We ran DFT-LDA on a zinc blende boron nitride(110) slab (9.0 Å film) and found that its ionization potential is 7.00 eV. When a sheet of HfZrSn2S8 in Pm (1 layer) is calculated with HSE06@PBE, the ionization potential is 7.14 eV. We ran DFT (PBE) on a Pb2SeTe(11-20) slab in R-3m (8.9 Å film) and found that its ionization potential is 4.70 eV. When the (10-10) surface of wurtzite ZnS in P63mc (6.5 Å film) is calculated with revPBE+D3, the ionization potential is 5.88 eV. Measurements on ZnS (phase not stated) find an ionisation energy of 7.5 eV. We ran DFT (PBEsol) on a (110)-oriented surface of cassiterite (tin dioxide) (6.8 Å film) and found that its ionization potential is 7.80 eV. As measured, SnO2 (P42/mnm) has an ionisation energy of 7.9 eV. We ran WC on the (100) surface of LiAgF2 in Pmn21 (9.4 Å film) and found that its ionization potential is 5.90 eV. When the (11-20) surface of In5PAs4 in R3m (4.3 Å film) is calculated with DFT (r2SCAN), the ionization potential is 5.38 eV. We ran DFT (PBE) on the (010) surface of Ba2LaNbO6 in C2/m (9.2 Å film) and found that its ionization potential is 5.02 eV. We ran DFT (PBE) on a silica(110) slab in I-4 (6.3 Å film) and found that its ionization potential is 8.13 eV. In experiments on SiO2 (amorphous), the ionisation energy is 9.4 eV. We ran hybrid DFT (HSE06) on a vacancy-ordered double perovskite cesium hexachlorotitanate(111) slab (11.8 Å film) and found that its ionization potential is 7.57 eV. We ran HSE06@PBE on a zinc blende gallium nitride(110) slab in F-43m (4.8 Å film) and found that its ionization potential is 6.45 eV. In the lab, GaN (P63mc) shows an ionisation energy of 7.5 eV (p-type; sum of electron affinity and band gap). When the (100) surface of Cu2CdTiS4 in I-42m (10.9 Å film) is calculated with DFT (PBE), the ionization potential is 6.28 eV. We ran DFT (PBE) on a two-dimensional structure of HfSSe in P3m1 (5 layers) and found that its ionization potential is 5.67 eV. We ran optB88-vdW on a two-dimensional structure of platinum disulfide in P-3m1 (4 layers) and found that its ionization potential is 5.49 eV. We ran HSE06@PBE on an InGaAlAs3(100) slab in Imm2 (6.2 Å film) and found that its ionization potential is 5.34 eV. We ran DFT (r2SCAN) on a Pb2SSe(110) slab in P4mm (12.3 Å film) and found that its ionization potential is 4.65 eV.